Simulation summary

magnesium cyanamide (R-3m, No. 166) by DFT (LDA) → calculated minimum direct energy gap 4.484 eV
Ba3Ti2O7 (barium titanium oxide) (Imm2, No. 44), -3% (010) biaxial strain, out-of-plane dimension fixed by DFT (LDA) → calculated minimum direct energy gap 1.957 eV
platinum diselenide (R-3m, No. 166) by HSE06+D3(BJ) → calculated minimum direct energy gap 1.324 eV
CaSn2Te3 (calcium tin telluride) (P-3m1, No. 164) by rSCAN → calculated minimum direct energy gap 0.810 eV